First-principles data

Compound & Method & Remark & Static dielectric constant ε0 \\
\hline
amorphous Si39Zr31Ta30 oxide & r2SCAN & a learned potential made the glass & 11.3 \\
amorphous Al₀.₆₆Ca₀.₃₄O₁.₃₃ & r2SCAN & a learned potential made the glass & 9.16 \\